First-principles data

orthorhombic LuMoO$_3$ (Cmcm, no. 63) by DFT-r2SCAN → calculated minimum direct band gap 0.10 eV
hexagonal LiCl (P6$_3$/mmc, no. 194) by DFT-HSE06 → calculated minimum direct band gap 7.74 eV [expt.: LiCl (Fm-3m): band gap = 9.33 eV]
rhombohedral K$_4$CdAsP (R3m, no. 160) by DFT-HSE06 → calculated minimum direct band gap 1.43 eV, bandgap calculated with spin–orbit coupling (SOC) 1.34 eV
NiTiB6N6F6 (P312) by DFT-HSE06 → calculated minimum direct band gap 1.75 eV
orthorhombic BCNF$_4$ (Pnma, no. 62) by HSE06+D3 → calculated minimum direct band gap 9.35 eV, theoretical density 2.03 g cm⁻³, E$_{hull}$ (compound itself excluded from the hull) 286 meV atom⁻¹
tetragonal MgMn$_3$Te$_4$ (P4/nmm, no. 129) by DFT-HSE06 → calculated minimum direct band gap 1.09 eV, bandgap calculated with spin–orbit coupling (SOC) 0.53 eV
monoclinic AgTiNbO$_5$ (P2$_1$/c, no. 14) by DFT-r2SCAN → calculated minimum direct band gap 2.09 eV
Tm2Cr2O7 (Cm) by r²SCAN+U (remark: 4f levels left out) → calculated minimum direct band gap 1.96 eV
Rb3YNb2O8 (P-3m1) by DFT-HSE06 → calculated minimum direct band gap 6.02 eV
Fe2OF4 (Amm2) by r²SCAN+U → calculated minimum direct band gap 2.96 eV
rhombohedral Ca$_4$V$_3$O$_7$ (R-3, no. 148) by DFT-HSE06 → calculated minimum direct band gap 3.25 eV, theoretical density 4.25 g cm⁻³, E$_{hull}$ (compound itself excluded from the hull) 22 meV atom⁻¹
monoclinic Be$_2$PdCl$_6$ (C2/m, no. 12) by optB86b-vdW → calculated minimum direct band gap 1.59 eV
ferroelectric KDP (KH$_2$PO$_4$) by DFT-HSE06 → calculated minimum direct band gap 7.42 eV [expt.: KH2PO4 (I-42d): band gap = 6.95 eV (298 K)]
ZnBeSiO4 (R3) by DFT-HSE06 → calculated minimum direct band gap 6.12 eV, theoretical density 3.77 g cm⁻³, E$_{hull}$ (compound itself excluded from the hull) 5 meV atom⁻¹
tetragonal MgNi$_2$O$_4$ (I4$_1$/amd, no. 141) by r²SCAN+U → calculated minimum direct band gap 0.65 eV
cubic CuGaAl$_4$O$_8$ (F-43m, no. 216) by DFT-r2SCAN → calculated minimum direct band gap 0.25 eV